Computed values

2H-AlN, point defect Al_i, charge +2, spin 1/2, about C3v symmetry, nucleus: Al with 3 N at 1.83 Å and 6 Al at 2.41 Å, part of the defect and with the most spin by DD-PBE0 on HSE06 geometries (remark: this charge is never the stable one) -> ²⁷Al quadrupolar coupling constant -6.53 MHz, Voronoi spin population of the atom 0.377 electrons
corundum (Al2O3), (V_Al–Cl_O) defect complex, charge -1, spin 1/2, about C1 symmetry, nucleus: Al with 6 O at 1.85 to 1.97 Å, 4.0 Å from the atom with the most spin by PBEsol on HSE06 geometries -> ²⁷Al quadrupolar coupling constant 1.95 MHz, Voronoi spin population of the atom 0.005 electrons
HfSiO4 (I4_1/amd), point defect Al_Si, charge +1, spin 1, about C2 symmetry, nucleus: Al with 4 O at 1.68 to 1.79 Å, part of the defect, 1.79 Å from the atom with the most spin by r2SCAN on HSE06 geometries (remark: a lower, rearranged state exists) -> ²⁷Al quadrupolar coupling constant -17.6 MHz, Voronoi spin population of the atom -0.011 electrons
anatase (TiO2), point defect Al_Ti, charge 0, spin 1/2, about Cs symmetry, nucleus: Al with 6 O at 1.85 to 1.94 Å, part of the defect, 1.94 Å from the atom with the most spin by HSE06 (remark: a lower, rearranged state exists) -> ²⁷Al quadrupolar coupling constant 1.35 MHz, nuclear quadrupole coupling asymmetry η 0.74, Voronoi spin population of the atom -0.006 electrons, s contribution to the site's PAW-sphere spin magnetisation -0.002 electrons, spin-up minus spin-down p occupation in the atom's PAW sphere -0.004 electrons, d-orbital spin population in the atom's PAW sphere -0.002 electrons
baddeleyite-type HfO2, (V_O–Al_Hf) defect complex, charge +2, spin 1/2, on the O site with 3 Hf at a mean 2.08 Å, about C1 symmetry, nucleus: Al with 5 O at 1.85 to 1.91 Å, part of the defect, 1.86 Å from the atom with the most spin by HSE06 -> ²⁷Al quadrupolar coupling constant 5.60 MHz, nuclear quadrupole coupling asymmetry η 0.29, Voronoi spin population of the atom -0.010 electrons, s contribution to the site's PAW-sphere spin magnetisation -0.003 electrons, spin-up minus spin-down p occupation in the atom's PAW sphere -0.006 electrons, d-orbital spin population in the atom's PAW sphere -0.001 electrons